Pt3Pd3GeSi2 (P3) was studied in DFT-HSE06, where its DOS within ~0.4 eV of EF equals 0.156 states/eV per atom. A Sn_Ge center in TaGe (P2_13) (1/16 substitution) was studied in rMS-RPBEl, where its DOS within ~0.4 eV of EF equals 0.378 states/eV per atom. A Ge_C center (next to 3 Si and 1 Ta) in TaTi2SiC4 (P3m1) (1/16 substitution) was studied in DFT-HSE06, where its DOS within ~0.4 eV of EF equals 0.168 states/eV per atom. A neutral Sb-on-Pt antisite in YbPtSb (F-43m) (24-atom cell) was studied in HISS, where its DOS within ~0.4 eV of EF equals 0.478 states/eV per atom. A Zn_Au center in MnPd9Au2 (P4/mmm) (1/4 substitution) was studied in DFT-r2SCAN, where its DOS within ~0.4 eV of EF equals 0.876 states/eV per atom, its spin polarisation in the vicinity of the Fermi level equals -9.04 % and its maximum local spin moment equals 4.279 Bohr magnetons. A Fe_Ni center in RhCo3Ni2Al6 (Fmmm) (1/4 substitution) was studied in r2SCAN+rVV10 (remark: doubtful), where its DOS within ~0.4 eV of EF equals 0.268 states/eV per atom, its spin polarisation in the vicinity of the Fermi level equals 20.70 %, its total magnetic moment per cell equals 3.144 Bohr magnetons and its maximum local spin moment equals 1.047 Bohr magnetons. Within DFT-PBEsol, a C_N center (next to 5 Ti and 1 Zr) in HfZr3Ti4N4 (Pm) (1/8 substitution) is found to have a DOS within ~0.4 eV of EF of 0.537 states/eV per atom. Within BEEF-vdW, a neutral Ti vacancy (site 2 of 2) in Ti4GeC2P (P-6m2) (32-atom cell) is found to have a DOS within ~0.4 eV of EF of 0.453 states/eV per atom.